Computed values

At the DFT (r2SCAN) level, LaU3As4 (space group Pm-3m) shows a magnetic moment per atom of 1.05 μB/atom. At the DFT (LDA) level, the tetragonal CrTaC2(110) surface (space group P4/mmm, no. 123) (8.6 Å slab) (remark: doubtful) shows a magnetic moment per atom of 0.00 μB/atom. According to WC, the orthorhombic Fe2CoNi3(010) surface (space group Cmmm, no. 65) (15.7 Å slab) has a magnetic moment per atom of 1.53 μB/atom. At the DFT (r2SCAN) level, Ba3PdPt2Mn3Ga3 (space group Cm) shows a magnetic moment per atom of 1.00 μB/atom. According to DFT-PBEsol, the hexagonal Mn2Ge(10-10) surface (space group P6_3/mmc, no. 194) (10.7 Å slab) has a magnetic moment per atom of 1.45 μB/atom. According to HISS, the monoclinic FeCo2(001) surface (space group C2/m, no. 12) (7.9 Å slab) has a magnetic moment per atom of 2.33 μB/atom. At the TM level, the tetragonal ScMnPt2(100) surface (space group I4/mmm, no. 139) (4.1 Å slab) shows a magnetic moment per atom of 1.16 μB/atom. According to DFT (r2SCAN), the monoclinic IrCo2(001) surface (space group C2/m, no. 12) (11.6 Å slab) has a magnetic moment per atom of 1.54 μB/atom.